DFT results

Within RPBE//rev-vdW-DF2, the reaction Si2Cl6* → SiCl2SiCl3* + Cl* on Ni-terminated δ-Ni2Si(100) (axes b < a < c) precovered with 1.9 CH2CHCH2 per nm² (1.05 nm² cell) (remark: the saddle is mainly another motion than the bond's breaking; the reactant is unbound in this method, so this means little) is found to have a barrier height from the adsorbed reactant to the transition state of 0.50 eV.
Al(C2H5)3* → Al(C2H5)2* + C2H5* on the (110) face of CoAl, Al/Co-terminated, with 4.4 Cl nm⁻² preadsorbed (lateral cell area: 0.91 nm²) was studied in rev-vdW-DF2 (remark: this method missed its lab check on clean surfaces' barriers; the layer rearranges into a higher form than its reference, and a lower one may exist; an adsorbed state may be short-lived; it may split as it lands; the saddle has no imaginary mode on a rigid slab), where its barrier height from the adsorbed reactant to the transition state equals 0.21 eV.
Within rev-vdW-DF2, the surface reaction MoO2Cl2* → MoOCl2* + O* on silicon-terminated tetragonal MoSi2(112) precovered with 4.0 N(CH3)2/nm² (lateral cell area: 1.24 nm²) (remark: this method missed its lab check on clean surfaces' barriers; the surface itself rearranges; it may split as it lands) is found to have a barrier height from the adsorbed reactant to the transition state of 0.28 eV.
Within RPBE//rev-vdW-DF2, the surface reaction MoO2I2_ads → MoOI2_ads + O_ads on Mo(110) with 10.7 × 10¹⁴ cm⁻² of preadsorbed CO (lateral cell area: 1.12 nm²) (remark: the layer rearranges into a higher form than its reference, and a lower one may exist; the saddle has no imaginary mode on a rigid slab; the reactant is unbound in this method, so this means little) is found to have a barrier height from the adsorbed reactant to the transition state of 0.73 eV.
Within r2SCAN+rVV10//rev-vdW-DF2, CH2OH* → HCHO* + H* on θ-CuAl2(101) (Al/Cu-terminated) (remark: the same calculation in rev-vdW-DF2 missed its lab check) is found to have a barrier height from the adsorbed reactant to the transition state of 0.67 eV.
the reaction Ru(cod)(CO)3* → Ru(cod)(CO)2* + CO* on Ru(0001) precovered with 7.5 NH per nm² (1.59 nm² cell, cod: 1,5-cyclooctadiene) was studied in r2SCAN+rVV10//rev-vdW-DF2 (remark: the same calculation in rev-vdW-DF2 missed its lab check on clean surfaces' barriers; it may split as it lands; the layer has a lower arrangement that the search missed), where its barrier height from the adsorbed reactant to the transition state equals 0.12 eV.
Within rev-vdW-DF2, Cl loss from SiH3Cl* to give SiH3* and Cl* on the Si-terminated (10-12) facet of NbSi2 already carrying 5.2 I adatoms per nm² (lateral cell area: 1.53 nm²) (remark: this method missed its lab check on clean surfaces' barriers; the saddle has no imaginary mode on a rigid slab; the surface itself rearranges; the layer rearranges into a higher form than its reference, and a lower one may exist) is found to have a barrier height from the adsorbed reactant to the transition state of 0.31 eV and a transition-state energy relative to the gas-phase reactant of -0.16 eV.
Within optB88-vdW//rev-vdW-DF2, the reaction Ir(C2H4)2(Cp)* → Ir(C2H4)(Cp)* + C2H4* on Ir(100) (remark: the same calculation in rev-vdW-DF2 missed its lab check) is found to have a barrier height from the adsorbed reactant to the transition state of 1.33 eV and a transition-state energy relative to the gas-phase reactant of -0.21 eV.
Cl loss from adsorbed SiH3Cl to give SiH3* and Cl* on the Ni/Si termination of NiSi(111) after preadsorption of 1.7 CH2CHCH2/nm² (lateral cell area: 1.16 nm²) was studied in RPBE//rev-vdW-DF2 (remark: the reactant is unbound in this method, so this means little), where its barrier height from the adsorbed reactant to the transition state equals 0.28 eV.
Within optB88-vdW//rev-vdW-DF2, Cl loss from adsorbed SiHCl3 to give SiHCl2* and Cl* on the Co/Si termination of CoSi(100) after preadsorption of 3.4 CO/nm² (lateral cell area: 1.17 nm²) (remark: the same calculation in rev-vdW-DF2 missed its lab check on clean surfaces' barriers; an adsorbed state may be short-lived; only an estimate, as no saddle converged) is found to have a barrier height from the adsorbed reactant to the transition state of 0.31 eV.
the reaction Si3H8* → SiH3SiHSiH3* + H* on Si-terminated PtSi(011) (axes b < a < c) precovered with 3.8 CH3 per nm² (lateral cell area: 1.58 nm²) was studied in rev-vdW-DF2 (remark: this method missed its lab check on clean surfaces' barriers), where its barrier height from the adsorbed reactant to the transition state equals 0.21 eV, its E_TS − E(separately adsorbed products) equals 1.54 eV, its transition-state energy relative to the gas-phase reactant equals -0.32 eV and its E_TS(covered) − E_TS(clean), both relative to the gas phase equals 0.01 eV.
the dissociation of adsorbed CH3C(CH)OH into adsorbed CH3C(CH)O and H on the Al/Ru-terminated RuAl(110) surface was studied in optB88-vdW//rev-vdW-DF2 (remark: the same calculation in rev-vdW-DF2 missed its lab check), where its barrier height from the adsorbed reactant to the transition state equals 0.59 eV.
Within RPBE//rev-vdW-DF2, the BH3* → BH2* + H* step on an Rh(111) slab with 2.5 Me-amd per nm² already adsorbed (1.57 nm² cell, Me-amd: N,N'-dimethylacetamidinate) is found to have a barrier height from the adsorbed reactant to the transition state of 0.15 eV and an E_TS − E(separately adsorbed products) of 0.34 eV.
Within optB88-vdW//rev-vdW-DF2, the reaction Ni(dmap)2* → Ni(dmap)* + dmap* on Al/Ni-terminated NiAl(110) precovered with 7.3 CH3 per nm² (1.64 nm² cell, dmap: 1-dimethylamino-2-propoxide) (remark: the same calculation in rev-vdW-DF2 missed its lab check on clean surfaces' barriers; only an estimate, as no saddle converged; DFT didn't follow the whole path) is found to have a barrier height from the adsorbed reactant to the transition state of 2.07 eV and a transition-state energy relative to the gas-phase reactant of 0.99 eV.
the reaction CH3CH2C* → CH3CHC* + H* on Al-terminated D023-ZrAl3(110) was studied in optB88-vdW//rev-vdW-DF2 (remark: the same calculation in rev-vdW-DF2 missed its lab check), where its barrier height from the adsorbed reactant to the transition state equals 0.55 eV.
Within rev-vdW-DF2, the CF2C(O)CHC(CF)O* → CC(O)CHC(CF2)O* + F* step on the (001) face of Al/Cu-terminated η2-CuAl, indexed with b < c < a (remark: this method missed its lab check) is found to have a barrier height from the adsorbed reactant to the transition state of 0.40 eV.
Within RPBE//rev-vdW-DF2, the reaction CHNHC* → CHNC* + H* on Co/Si-terminated CoSi2(110) is found to have a barrier height from the adsorbed reactant to the transition state of 0.68 eV.
the reaction SiCl2CH3* → SiClCH3* + Cl* on Si/Ti-terminated C54-TiSi2(131) (axes a < b < c) was studied in optB88-vdW//rev-vdW-DF2 (remark: the same calculation in rev-vdW-DF2 missed its lab check), where its barrier height from the adsorbed reactant to the transition state equals 0.04 eV.
loss of one Cl atom from adsorbed SiBrCl2 to the surface, forming SiBrCl* and Cl*, on Si-terminated Mo5Si3(110) was studied in optB88-vdW//rev-vdW-DF2 (remark: the same calculation in rev-vdW-DF2 missed its lab check), where its barrier height from the adsorbed reactant to the transition state equals 0.32 eV.
the dissociation of adsorbed SiHCl3 into adsorbed SiCl3 and H on Cu(111) was studied in rev-vdW-DF2 (remark: this method missed its lab check), where its barrier height from the adsorbed reactant to the transition state equals 0.27 eV and its transition-state energy relative to the gas-phase reactant equals -0.09 eV.
Within rev-vdW-DF2, the reaction tmm* → CH2CCH2* + CH2* on Hf/N-terminated HfN(100) (tmm: trimethylenemethane) (remark: this method missed its lab check) is found to have a barrier height from the adsorbed reactant to the transition state of 2.09 eV.
the reaction SiH3Cl* → SiH2Cl* + H* on Si-terminated Mo3Si(110) precovered with 17.0 O per nm² (1.35 nm² cell) was studied in optB88-vdW//rev-vdW-DF2 (remark: the same calculation in rev-vdW-DF2 missed its lab check on clean surfaces' barriers; the surface itself rearranges; the layer rearranges into a lower form than its reference; it may split as it lands; the layer has a lower arrangement that the search missed; counts from the reactant's rearranged layer; the top may be too high, as its layer is in a higher form than the reactant's; the search may have missed a lower arrangement of the layer; may include a further rebuilding of the surface; only an estimate, as no saddle converged), where its barrier height from the adsorbed reactant to the transition state equals 4.34 eV.
scission of surface-bound CH3NH into surface-bound CH3 and NH on Pt(111) was studied in r2SCAN+rVV10//rev-vdW-DF2 (remark: the same calculation in rev-vdW-DF2 missed its lab check), where its barrier height from the adsorbed reactant to the transition state equals 1.78 eV.
Within optB88-vdW//rev-vdW-DF2, loss of one H atom from adsorbed AlHCl2 to the surface, forming AlCl2* and H*, on Al-terminated Ni2Al3(10-11) (remark: the same calculation in rev-vdW-DF2 missed its lab check) is found to have a barrier height from the adsorbed reactant to the transition state of 0.51 eV and a transition-state energy relative to the gas-phase reactant of -1.96 eV.
Within RPBE//rev-vdW-DF2, the splitting of surface-bound WOCl4 into adsorbed WCl4 and one oxygen adatom on the silicon-terminated (112) face of tetragonal WSi2 precovered with 5.6 iodine atoms per square nanometer (lateral cell area: 1.24 nm²) (remark: the surface itself rearranges; the layer rearranges into a higher form than its reference, and a lower one may exist; the layer has a lower arrangement that the search missed; the barrier may be too high, as the path starts above the reactants' lowest state; may include a further rebuilding of the surface; the reactant is unbound in this method, so this means little) is found to have a barrier height from the adsorbed reactant to the transition state of 0.95 eV.
Within rev-vdW-DF2, the reaction Co(tmeda)(C2H5)Cl* → Co(tmeda)Cl* + C2H5* on Co(0001) (tmeda: tetramethylethylenediamine) (remark: this method missed its lab check; the path may rise further; the barrier may be far too high, as the path may not begin at the reactant's lowest pose; only an estimate, as no saddle converged) is found to have a barrier height from the adsorbed reactant to the transition state of 0.93 eV.
the reaction SiH3N(CH3)2* → N(CH3)2* + SiH3* on Si-terminated IrSi(011) (axes b < a < c) precovered with 7.6 Cl per nm² (1.57 nm² cell) was studied in rev-vdW-DF2 (remark: this method missed its lab check on clean surfaces' barriers; it may split as it lands; the layer rearranges into a higher form than its reference, and a lower one may exist), where its barrier height from the adsorbed reactant to the transition state equals 1.92 eV.
Within optB88-vdW//rev-vdW-DF2, Cl loss from Al(CH3)3Cl* to give Al(CH3)3* and Cl* on the Al-terminated (110) facet of Al3Ta already carrying 8.6 C adatoms per nm² (lateral cell area: 1.4 nm²) (remark: the same calculation in rev-vdW-DF2 missed its lab check on clean surfaces' barriers; the surface itself rearranges; the layer rearranges into a lower form than its reference; the layer has a lower arrangement that the search missed; counts from the reactant's rearranged layer; may include a further rebuilding of the surface) is found to have a barrier height from the adsorbed reactant to the transition state of 0.40 eV.
the reaction Zr(cyclo[C(CH2)CHCHCHCH])* → Zr* + cyclo[C(CH2)CHCHCHCH]* on Si-terminated ZrSi2(021) (axes c < a < b) was studied in r2SCAN+rVV10//rev-vdW-DF2 (remark: the same calculation in rev-vdW-DF2 missed its lab check; a much lower path may exist), where its barrier height from the adsorbed reactant to the transition state equals 2.57 eV.
the reaction TaH(NH3)Cp2* → Ta(NH3)Cp2* + H* on N-terminated ε-TaN(10-11) was studied in optB88-vdW//rev-vdW-DF2 (remark: the same calculation in rev-vdW-DF2 missed its lab check; an adsorbate's ring lies on the surface, and has nearly left its metal; the barrier may be far too high, as the path may not begin at the reactant's lowest pose), where its barrier height from the adsorbed reactant to the transition state equals 0.64 eV.
the reaction Ti(cyclo[CCHCHCHCHCH])(C6H6)* → Ti(C6H6)* + cyclo[CCHCHCHCHCH]* on Si-terminated TiSi(210) (axes b < c < a) was studied in r2SCAN+rVV10//rev-vdW-DF2 (remark: the same calculation in rev-vdW-DF2 missed its lab check; an adsorbate's ring lies on the surface, and has nearly left its metal; the saddle has no imaginary mode on a rigid slab), where its barrier height from the adsorbed reactant to the transition state equals 0.35 eV.
the reaction SiH2Cl2* → SiH2Cl* + Cl* on Si-terminated NiSi2(111) precovered with 1.7 PF3 per nm² (1.15 nm² cell) was studied in r2SCAN+rVV10//rev-vdW-DF2 (remark: the same calculation in rev-vdW-DF2 missed its lab check on clean surfaces' barriers; an adsorbed state may be short-lived; only an estimate, as no saddle converged), where its barrier height from the adsorbed reactant to the transition state equals 0.59 eV and its E_TS − E(separately adsorbed products) equals 1.76 eV.